DFT results

cubic Sr₂AuP [Fm-3m, #225] by PBE0 => computed smallest direct gap 1.859 eV
trigonal KNaZn₂As₂ [P-3m1, #164] by DD-PBE0 => computed smallest direct gap 0.800 eV
rhombohedral GaRhF₆ [R-3, #148] by r2SCAN+SOC => electron effective mass m* 2.66 m_0
monoclinic Ag₂HgGeS₃Te [Cm, #8] by DFT (r2SCAN) => mean atomic volume 25 Å^3/atom
La2Pd3NiAl2 [P3m1] by DFT (PBEsol) => lowest Γ-point phonon frequency excluding acoustic modes (imaginary reported as negative) 55.36 cm-1, phonon-limited in-plane resistivity ρ_ab at 300 K 16.60 micro-ohm cm, e-ph resistivity at 300 K (I ∥ c) 40.19 micro-ohm cm, λ 0.342, electron MFP at 300 K 6.942 nm
rhombohedral Sc₄In₃N₇ [R3m, #160] by GW (G0W0@r2SCAN) => computed E_gap 1.7 eV
trigonal Ag₂LiRhH₆ [P-3m1, #164] by DFT (PBEsol) => bulk modulus B_0 42 GPa
HgSnSe [P3m1] by DFT (PBEsol) => lowest Γ-point phonon frequency excluding acoustic modes (imaginary reported as negative) 70.20 cm-1